DFT results

| Compound | Space group | Case | Theory | Result |
|---|---|---|---|---|
| CuGeF6 | P-1, triclinic | -1.5% biaxial strain in the (001) plane, other dimensions held | HSE | total magnetic moment per atom 0.12 Bohr magnetons per atom |
| CdBeZn2S4 | P3m1, trigonal | +4.5% shear strain between [1-100] and [0001] | GGA-PBEsol | energy relative to the unstrained structure 3.068 meV/atom; σ_shear 1.135 GPa |
| Hg2GeSiAs4 | I-4 | -2% uniaxial strain along [001] | PBEsol+D3 | calculated energy band gap 0.00 eV |
| HgGa2Se2Te2 | C2, monoclinic | - | GW (G0W0 from HSE06) | calculated minimum direct band gap 1.781 eV |
| Mo2RuNi | Pmmm, orthorhombic | - | r²SCAN+rVV10 | N(E) within ~0.2 eV of EF 0.882 states/eV per atom; average Fermi velocity 3.691 10⁵ m/s |
| Ba2AlNbO6 | Fm-3m, cubic | at 1.5 GPa | HSE06+BSE | exciton binding energy (lowest direct state) 0.779 eV; n at 589 nm including e–h interaction 2.262 |
| Mg2Si2P3Sb | C2, monoclinic | - | GGA-PBEsol | frequency of the lowest Γ-point optical mode (negative values denote imaginary frequencies) 84.55 cm-1 |
| BaSrAuSb | F-43m, cubic | - | LDA | frequency of the lowest Γ-point optical mode (negative values denote imaginary frequencies) 44.64 cm-1 |